Simulation summary

1. BiTeS4 in C2: r²SCAN+rVV10 calculated bandgap energy 0.62 eV
2. CsMnTe2 in I-4m2: HSE06 hybrid DFT calculated bandgap energy 0.00 eV